* indium(II) sulfide (Fm-3m, #225): r2SCAN meta-GGA ΔE_f -0.54 eV/atom; vs experimental value: InS (Pnnm): formation enthalpy = -133.9 kJ/mol (298 K)